| crystal | space group | case | functional | remark | surface energy σ [J m⁻²] |
|---|---|---|---|---|---|
| Ba2PbAs2 | Cmc2_1, #36 | (100) surface, film 8.9 angstroms in thickness | DFT-PBEsol | - | 0.57 |
| Ge2STe | Cm, #8 | (010) surface, film 4.0 angstroms in thickness | DFT-PBEsol | doubtful: it includes the strain energy of another functional's geometry | 0.28 |
| Ti2Pt2GeSi | R3m | (11-20) surface, 8.3 Å film | DFT (LDA) | doubtful: it includes the strain energy of another functional's geometry | 2.32 |
| In2GaAl2As5 | R3m, #160 | (11-20) surface, film 4.1 angstroms in thickness | r2SCAN+rVV10 | doubtful: it includes the strain energy of another functional's geometry | 0.64 |